With hybrid DFT (HSE06), we obtain for WRu3Al2 (space group P4/mmm, #123) ((100) plane strained biaxially by +2%) (remark: without LO-TO splitting) an ω_max(Γ) of 383 cm-1. With PET-OMat-S (machine-learned potential), we obtain for MgIr2Ga (space group P4/mmm, #123) a G_Hill of 97.37 GPa, a polycrystalline Young's modulus (Hill) of 249.0 GPa, an elastic tensor component C11 of 323.5 GPa, an elastic tensor component C12 of 107.8 GPa, an elastic tensor component C13 of 131.4 GPa and an elastic tensor component C33 of 298.6 GPa. Calculations on BaSr2AlO (space group P4/mmm, #123) (lattice fixed to that of BaSr2InO) with optB86b-vdW yield a D(E) averaged from about 0.2 eV below to about 0.2 eV above EF of 0.854 states/eV per atom. With DFT (LDA), we obtain for RbNaCa2AsSb (space group P4mm) an electron band mass of 0.50 mₑ. Calculations on 3R β-CuCNS (-1% axial strain in the [11-20] direction) with DFT (PBEsol) yield a softest optical mode frequency at q = 0 (negative if unstable) of 129.6 cm-1, a mean clamped-ion dielectric constant of 5.070 and a directionally averaged long-wavelength refractive index of 2.252. With DFT (LDA), we obtain for FeRh2In (space group P4/mmm) (at 12 GPa) a calculated bandgap of 0.00 eV. With r2SCAN+SOC, we obtain for TaWCN (space group Pmm2, #25) an E_f of -0.73 eV/atom. With WC, we obtain for Si3Ge2Sn (space group I-4m2, #119) (pressure: 1 GPa) a calculated min. direct gap of 0.195 eV. With hybrid DFT (HSE06), we obtain for MoCo (space group P4/mmm, #123) ((001) plane strained biaxially by -1%) a calculated bandgap of 0.00 eV. With LDA+U, we obtain for EuMn2P2 (space group P-3m1, #164) a magnetic moment per atom of 2.03 μB per atom. Calculations on CuInSiO4 (space group Imma, #74) with DFT (PBEsol) yield a softest optical mode frequency at q = 0 (negative if unstable) of -26.56 cm-1. With rVV10, we obtain for ScIn2Al (space group P4/mmm) (on the lattice of YIn2Al) (remark: doubtful) an average Fermi velocity of 5.761 10⁵ m/s.